Computed values

- non-crystalline HfO<sub>2</sub> with 6.7 surface OH groups per square nanometer, reaction O-H* + InMe3 → O-InMe2* + CH4 (InMe3 = trimethylindium) at a full inhibitor layer of (dimethylamino)trimethylsilane (bound by SiMe3(NMe2) + H* → SiC3H9* + C2H7N; 2.5 per nm²), less one molecule per cell,, 1.19 nm² cell: r2SCAN+rVV10 (remark: not checked against measurements; one patch of a glass that a learned potential made) ΔE‡ relative to the separated reactants -0.38 eV, activation barrier from the adsorbed state 0.86 eV, shift of the transition-state energy by the inhibitor, inhibited less uninhibited surface, each at its best site 0.44 eV, reaction energy to the adsorbed products, relative to the separated reactants -1.08 eV, reaction energy from the separated reactants to the separated products -2.03 eV
- methylated amorphous SiO<sub>2</sub> as a model for SiOCH, with 2.8 Si–CH<sub>3</sub> nm⁻² and 1.4 OH nm⁻², reaction O-H* + AlHMe2 → O-AlMe2* + H2 (AlHMe2 = hydridodimethylaluminium) at a full inhibitor layer of (dimethylamino)trimethylsilane (bound by SiMe3(NMe2) + H* → SiC3H9* + C2H7N; 0.7 per nm²), 1.45 nm² cell: ωB97M-V//r2SCAN+rVV10 (remark: not checked against measurements; one patch of a glass that a learned potential made; the slab may have a lower form) ΔE‡ relative to the separated reactants 0.45 eV, activation barrier from the adsorbed state 1.36 eV, shift of the transition-state energy by the inhibitor, inhibited less uninhibited surface, each at its best site 1.04 eV, reaction energy to the adsorbed products, relative to the separated reactants -1.19 eV, reaction energy from the separated reactants to the separated products -1.08 eV